DFT results

tungsten mononitride (WN) in Fm-3m; DFT-PBEsol; density 16.34 g/cm³; mean distance to the nearest neighbour 2.158 Å; lattice constant a 4.317 Å; shortest distance from W to another atom 2.158 Å [experiment: a = 4.12 Å (cubic, powder X-ray diffraction); WN (phase not stated): density 15940 kg/m³]
Ba<sub>5</sub>AsP<sub>7</sub> in Cm; DFT-r2SCAN; density 4.112 g/cm³; mean distance to the nearest neighbour 2.596 Å; lattice constant a 7.672 Å; lattice constant b 13.09 Å; lattice constant c 8.271 Å; β of the conventional cell 107.9 °
HfNbSi<sub>2</sub>O<sub>7</sub> in C2; DFT-r2SCAN; density 5.607 g/cm³; mean distance to the nearest neighbour 1.712 Å; lattice constant a 6.627 Å; lattice constant b 7.925 Å; lattice constant c 5.017 Å; β of the conventional cell 98.88 °
Ag<sub>3</sub>NbS<sub>2</sub>Te<sub>2</sub> in Cmm2; DFT-r2SCAN; density 5.069 g/cm³; mean distance to the nearest neighbour 2.504 Å; lattice constant a 8.478 Å; lattice constant b 9.157 Å; lattice constant c 6.210 Å; mean distance from Te to its 4 nearest neighbours 2.748 Å
scandium arsenate (ScAsO<sub>4</sub>) in I4<sub>1</sub>/a; DFT-HSE06; density 4.947 g/cm³; mean distance to the nearest neighbour 1.775 Å; lattice constant a 4.797 Å; lattice constant c 10.73 Å; mean distance from Sc to its 8 nearest neighbours 2.233 Å
ordered K<sub>0.5</sub>Li<sub>0.5</sub>O in P6<sub>3</sub>/mmc; DFT-r2SCAN; density 2.543 g/cm³; mean distance to the nearest neighbour 1.942 Å; lattice constant a 3.403 Å; lattice constant c 10.16 Å; mean distance from the K site to its 6 nearest neighbours 2.657 Å
Ta4N3 in I4/mmm; DFT-r2SCAN; density 15.45 g/cm³; mean distance to the nearest neighbour 2.166 Å; lattice constant a 4.380 Å; lattice constant c 8.578 Å; mean distance from the Ta site to its first shell of neighbours 2.195 Å
bismuth sulfide iodide (BiSI) in P2<sub>1</sub>/m; HSE06+D3; density 5.735 g/cm³; mean distance to the nearest neighbour 2.821 Å; lattice constant a 6.874 Å; lattice constant b 4.169 Å; lattice constant c 7.452 Å; β of the conventional cell 93.93 ° [experiment: BiSI (paraelectric phase I, Pnma): density 6.75 g/cm³ (X-ray density)]